First-principles data

r2SCAN+rVV10 gives Hf3Se2S4 (C2/m, no. 12) a ρ_calc of 6.46 g cm⁻³, a formation energy ΔE_cp relative to the most competing phases of 2 meV/atom and an atomisation energy per atom of 5.91 eV atom⁻¹.
PBE predicts that BaPdGe (P213, no. 198) has a ρ_calc of 6.53 g cm⁻³, a formation energy ΔE_cp relative to the most competing phases of -92 meV/atom, an atomisation energy per atom of 3.87 eV atom⁻¹ and a DOS at the Fermi level of 0.24 per eV per atom.
r2SCAN gives Ba2GaGeN (P21/m, no. 11) a ρ_calc of 5.29 g cm⁻³, a formation energy ΔE_cp relative to the most competing phases of -46 meV/atom and an atomisation energy per atom of 3.87 eV atom⁻¹.
r2SCAN+rVV10 gives BaCdSi4S10 (I-4, no. 82) a ρ_calc of 2.46 g cm⁻³, a formation energy ΔE_cp relative to the most competing phases of 63 meV/atom and an atomisation energy per atom of 4.32 eV atom⁻¹.
r2SCAN+rVV10 predicts that CrF3 (R-3c, no. 167) has a ρ_calc of 4.01 g cm⁻³, a formation energy ΔE_cp relative to the most competing phases of -213 meV/atom and an atomisation energy per atom of 4.73 eV atom⁻¹. As measured, it has a density of 3.8 g/cm³ (rhombohedral) and a cohesive energy of 4.35 eV per atom (heats of formation).
r2SCAN+U predicts that Cs3FeF5 (C2/c) has a ρ_calc of 4.42 g cm⁻³ and a formation energy ΔE_cp relative to the most competing phases of 117 meV/atom.
r2SCAN predicts that Er2NiSb2 (R3m, no. 160) has a ρ_calc of 8.77 g cm⁻³, a formation energy ΔE_cp relative to the most competing phases of 15 meV/atom and a DOS at the Fermi level of 0.14 per eV per atom.
r2SCAN gives Lu7Pt3 (P63mc, no. 186) a ρ_calc of 12.20 g cm⁻³, a formation energy ΔE_cp relative to the most competing phases of 43 meV/atom, an atomisation energy per atom of 5.64 eV atom⁻¹ and a DOS at the Fermi level of 1.09 per eV per atom.
r2SCAN predicts that HfFe4P12 (Im-3, no. 204) has a ρ_calc of 5.60 g cm⁻³, an atomisation energy per atom of 4.29 eV atom⁻¹ and a DOS at the Fermi level of 0.051 per eV per atom.
r2SCAN+rVV10 predicts that Sr4Cr5O9 (Cmmm) has a ρ_calc of 5.21 g cm⁻³ and an atomisation energy per atom of 5.40 eV atom⁻¹.
PBE predicts that Y3Mg4Ga4 (Immm) has a ρ_calc of 4.39 g cm⁻³, a formation energy ΔE_cp relative to the most competing phases of 22 meV/atom, an atomisation energy per atom of 3.08 eV atom⁻¹ and a DOS at the Fermi level of 0.32 per eV per atom.
r2SCAN gives Ba2CuIrO6 (I4/mmm) a ρ_calc of 7.84 g cm⁻³, a formation energy ΔE_cp relative to the most competing phases of 12 meV/atom, an atomisation energy per atom of 5.01 eV atom⁻¹ and a DOS at the Fermi level of 0.12 per eV per atom.
r2SCAN+rVV10 gives LaP3O9·3H2O (P-6, no. 174) a ρ_calc of 3.05 g cm⁻³, a formation energy ΔE_cp relative to the most competing phases of 34 meV/atom and an atomisation energy per atom of 4.94 eV atom⁻¹.
r2SCAN predicts that Si5O7Cl6 (C2, no. 5) has a ρ_calc of 1.93 g cm⁻³, a formation energy ΔE_cp relative to the most competing phases of 11 meV/atom and an atomisation energy per atom of 5.19 eV atom⁻¹.
r2SCAN predicts that OsI2F4 (C2/m, no. 12) has a ρ_calc of 5.46 g cm⁻³ and an atomisation energy per atom of 3.31 eV atom⁻¹.
r2SCAN+rVV10 gives SrIn2As2 (P63/mmc) a ρ_calc of 5.52 g cm⁻³, a formation energy ΔE_cp relative to the most competing phases of -60 meV/atom and an atomisation energy per atom of 3.47 eV atom⁻¹.
r2SCAN+rVV10 predicts that CsPbBiBr6 (P21, no. 4) has a ρ_calc of 5.35 g cm⁻³, a formation energy ΔE_cp relative to the most competing phases of 17 meV/atom and an atomisation energy per atom of 2.90 eV atom⁻¹.
r2SCAN+rVV10 gives Mn7Cu2Bi8 (P-3m1, no. 164) a ρ_calc of 9.34 g cm⁻³, an atomisation energy per atom of 3.10 eV atom⁻¹ and a DOS at the Fermi level of 0.298 per eV per atom.
r2SCAN+rVV10 predicts that CuSeS (P213, no. 198) has a ρ_calc of 5.56 g cm⁻³, a formation energy ΔE_cp relative to the most competing phases of 28 meV/atom, an atomisation energy per atom of 3.46 eV atom⁻¹ and a DOS at the Fermi level of 0.53 per eV per atom.
r2SCAN predicts that MnGeN2 (Pna21) has a ρ_calc of 5.46 g cm⁻³ and an atomisation energy per atom of 4.57 eV atom⁻¹. Measurements on it find a density of 5.15 g/cm³ (MgGeN2 type, orthorhombic, hydrostatic displacement in CCl4).
PBEsol predicts that VOs (Pm-3m, no. 221) has a ρ_calc of 15.01 g cm⁻³ and a DOS at the Fermi level of 1.34 per eV per atom.
r2SCAN+rVV10 gives CsTaCl6 (P4/nmm, no. 129) a ρ_calc of 3.46 g cm⁻³, a formation energy ΔE_cp relative to the most competing phases of 29 meV/atom and an atomisation energy per atom of 4.02 eV atom⁻¹.
r2SCAN+rVV10 predicts that Ba2VWO6 (Fm-3m) has a ρ_calc of 7.72 g cm⁻³ and an atomisation energy per atom of 6.47 eV atom⁻¹.
r2SCAN+rVV10 gives KTaS3 (Pnma) a ρ_calc of 4.57 g cm⁻³, a formation energy ΔE_cp relative to the most competing phases of -28 meV/atom and an atomisation energy per atom of 5.02 eV atom⁻¹.